Simulation summary

Formula; Space group; Theory; Result
CoFeGe2O6; C2/c; r²SCAN+U; "volume dependence of the magnetic moment, ∂ln m/∂ln V 0.02; bulk modulus 130 GPa"
Li2CaThTe4; P2/m; r²SCAN+rVV10 shifted to the HSE06 gap; "n(589 nm) at 52° from the a axis 3.03; refractive index at 589 nm at 32° to the c axis 3.14; refractive index along the b axis at 589 nm 3.15"
Zn2InO2(PO4); C2/c; r²SCAN shifted to the HSE06 gap; "direct absorption edge (α = 1 μm⁻¹) 4.28 eV; calculated optical absorption onset relative to E_g 0.21 eV; direct absorption edge (α = 10 μm⁻¹) 5.67 eV; 589 nm absorption coefficient due to k-conserving transitions 0.00 per μm; ideal solar cell efficiency for a 0.5 μm thick absorber with direct absorption only 0.0 %"
BaNi2Sc8O15; Cmc2_1; HSE; calculated lowest direct bandgap 5.32 eV
VMn5Co6; Cmmm; r²SCAN; "J_s 1.84 T; Fermi-level spin polarization 78 %"
Fe4Rh5Cu; P4/mmm; r²SCAN; cell volume per atom 13.3 Å3/atom
Y2NiIrSi4; Amm2; r²SCAN; worst-axis ρ_0λ 43.8 ×10⁻¹⁶ Ω m²
Sr4TiRuO8; Cmmm; r²SCAN; spacing between the uppermost valence band and the next one of like spin 0.58 eV